First-principles data

Rh3Zn2Sb (P-3m1, no. 164), (11-20) slab, t_film = 8.7 Å by SCAN+rVV10 (remark: doubtful: it includes the strain energy of another functional's geometry) => specific surface energy 1.5 J/m^2
Ge3SiC (C2/m, no. 12), B_C center, site fraction 1/6 by r2SCAN => near-Fermi-level density of states (DOS, window half-width ≈ 0.4 eV) 0.117 states/eV per atom
tetragonal Cu2CdGeSe4, Li_Cd center, site fraction 1/4 by PBEsol => substitutional energy -0.9 eV
Co2Pt (I4/mmm, no. 139), C_i^0 center, supercell size: 27 atoms by OFR2 => near-Fermi-level density of states (DOS, window half-width ≈ 0.4 eV) 0.953 states/eV per atom, spin polarisation in the vicinity of the Fermi level -53.95 %, net spin magnetization integrated over the cell 32.02 Bohr magnetons, maximum spin magnetic moment on a single atom 1.845 Bohr magnetons